Computed values

1. Rb$_{2}$CuAuCl$_{2}$Br$_{4}$ (I4/mmm, #139), at 1.5 GPa: HSE06 (remark: doubtful: two programs disagree under PBEsol) minimum distance from Au to its nearest neighbors 2.456 angstrom, maximum first-shell Au–neighbour separation r$_{max}$ 2.456 angstrom
2. AuPTe (Cm): PBEsol minimum distance from Au to its nearest neighbors 2.453 angstrom, maximum first-shell Au–neighbour separation r$_{max}$ 3.124 angstrom
3. TiAu$_{6}$Sn (C2/m, #12): r2SCAN minimum distance from Au to its nearest neighbors 2.841 angstrom, maximum first-shell Au–neighbour separation r$_{max}$ 3.135 angstrom
4. AuCl$_{3}$ (P2$_{1}$/c, #14): r2SCAN+D3(BJ) minimum distance from Au to its nearest neighbors 2.258 angstrom, maximum first-shell Au–neighbour separation r$_{max}$ 2.356 angstrom